First-principles data

Compound & System & Theory & Remark & Result \\
\hline
amorphous In-Zn oxide (In:Zn = 1:2) & O atom (bonded to 2 In and 2 Zn; 3.41 Å from the defect) at an O vacancy (charge +2; the missing O was bonded to 4 In; nearest metals In at 2.1 Å, In at 2.2 Å, In at 2.4 Å, In at 2.8 Å and Zn at 3.0 Å) & DFT-r2SCAN & such values missed their lab check; a learned potential made the glass; includes a lasting rearrangement of the glass & quadrupole coupling C_Q of ¹⁷O 2.26 MHz; field-gradient asymmetry η 0.39 \\
bare Mo(110) surface & reaction benzaldehyde → C7H5O* + H* (by C-H scission), supercell area of 1.12 nm² & rev-vdW-DF2//r2SCAN+rVV10 & not checked against measurements & reaction energy (from the separated reactants to the adsorbed products, with the surface annealed) -4.43 eV \\